Simulation summary

Ir(111) (clean surface), C atom (bonded to 3 H and Si; one of 2 alike) of intact adsorbed SiMe2(NMe2)2, coverage = 0.98/nm2 / r²SCAN ΔSCF on r²SCAN+rVV10 geometries (remark: its lab check passed, but had no case like this; the hole is probably overscreened in this small cell) / carbon 1s electron binding energy below the Fermi level after calibration against a single experimental peak: 284.35 eV
Mo(110) (clean surface), C atom (bonded to 2 O and C, and to Mo of the surface) of intact adsorbed EtCOOH, coverage = 0.89/nm2 / r²SCAN ΔSCF on r²SCAN+rVV10 geometries (remark: its lab check passed, but had no case like this) / carbon 1s electron binding energy below the Fermi level after calibration against a single experimental peak: 286.52 eV
a-SiO2 (4.1 Si-CH3/nm²), C atom (in C5H8O2; bonded to H and 2 C, and to C of the surface) of reacted acetylacetone (enol) (turned into C6H11O2 (with CH3 from the slab, on Si)), coverage = 0.69/nm2 / PBEsol ΔSCF on r²SCAN+rVV10 geometries (remark: its lab check passed, but had no case like this; one small patch, and a learned potential made the glass; other products may be lower) / C 1s binding energy (referenced to the vacuum level of the adsorbate-free surface, calibrated to one measured line): 289.63 eV
gaseous diethyl sulfide (Et2S), C atom (bonded to 2 H, C and S; one of 2 alike), free molecule / r²SCAN ΔSCF on r²SCAN+rVV10 geometries / C 1s CEBE (vs. vacuum, calibrated to one measured line): 291.08 eV / C 1s core-level shift with respect to C bound to 4 H atoms in gaseous CH4: 0.24 eV / initial-state part of BE(C 1s) − BE(1s of C bonded to 4 H in CH4 gas): 1.32 eV / C 1s final-state shift (screening part only) vs. C bonded to 4 H in CH4(g): -1.08 eV
β-Si3N4(0001) slab terminated by 6.0 NH2 and 6.0 NH per square nanometer of surface, C atom (bonded to 3 H and Al; one of 2 alike) of intact adsorbed AlMe2Cl, coverage = 0.67/nm2 / PBEsol ΔSCF on r²SCAN+rVV10 geometries (remark: its lab check passed, but had no case like this) / C 1s binding energy (referenced to the vacuum level of the adsorbate-free surface, calibrated to one measured line): 287.26 eV
Cu(111) (clean surface), C atom (bonded to O and 2 C) of intact adsorbed acetone, coverage = 1.14/nm2 / r²SCAN ΔSCF on r²SCAN+rVV10 geometries / carbon 1s electron binding energy below the Fermi level after calibration against a single experimental peak: 286.06 eV
InGaZnO4 (amorphous, bare surface), C atom (in C2H3O2; bonded to 2 O and C) of reacted acetic acid (split into C2H3O2 (on In and Zn) and H (on O)), coverage = 0.86/nm2 / r²SCAN ΔSCF on r²SCAN+rVV10 geometries (remark: its lab check passed, but had no case like this; one small patch, and a learned potential made the glass; other products may be lower; less sure, as electrons probably drifted into a level that the hole pulls down) / C 1s binding energy (referenced to the vacuum level of the adsorbate-free surface, calibrated to one measured line): 294.73 eV
adsorbate-free CoSi2(111) cut to expose an intact Si-Co-Si sandwich layer, C atom (bonded to 3 H and C) of intact adsorbed BuSH, coverage = 0.91/nm2 / r²SCAN ΔSCF on r²SCAN+rVV10 geometries (remark: its lab check passed, but had no case like this; the hole is probably overscreened in this small cell) / carbon 1s electron binding energy below the Fermi level after calibration against a single experimental peak: 284.75 eV
clean C54-TiSi2(001), C atom (in C3H9Pt; bonded to 3 H and Pt, and to Ti of the surface; one of 2 alike) of reacted Pt(MeCp)Me3 (split into C3H9Pt (on Si and Ti) and C6H7 (on Ti)), coverage = 0.64/nm2 / PBEsol ΔSCF on r²SCAN+rVV10 geometries (remark: its lab check passed, but had no case like this; the thin slab distorts; the surface is metastable, as it has a lower form; other products may be lower) / carbon 1s electron binding energy below the Fermi level after calibration against a single experimental peak: 284.42 eV
bare (110) face of RuAl, C atom (in C2H5; bonded to 2 H and C, and to 2 Ru of the surface) of reacted ZnEt2 (split into C2H5Zn (on Ru) and C2H5 (on Ru)), coverage = 1.00/nm2 / r²SCAN ΔSCF on r²SCAN+rVV10 geometries (remark: its lab check passed, but had no case like this; other products may be lower) / carbon 1s electron binding energy below the Fermi level after calibration against a single experimental peak: 284.68 eV
gaseous tris(acetylacetonato)gallium (Ga(acac)3), C atom (bonded to O and 2 C; one of 6 alike), free molecule / PBEsol ΔSCF on r²SCAN+rVV10 geometries (remark: its lab check passed, but lacked some of these elements) / C 1s CEBE (vs. vacuum, calibrated to one measured line): 292.10 eV / C 1s core-level shift with respect to C bound to 4 H atoms in gaseous CH4: 1.26 eV
Ru(0001), with a full layer of H in fcc hollows, C atom (in C2H3; bonded to 2 H and C, and to Ru of the surface) of reacted C2H2 (turned into C2H3 (with H from the slab, on Ru)), coverage 0.99 per nm² / r²SCAN ΔSCF on r²SCAN+rVV10 geometries (remark: other products may be lower) / carbon 1s electron binding energy below the Fermi level after calibration against a single experimental peak: 283.63 eV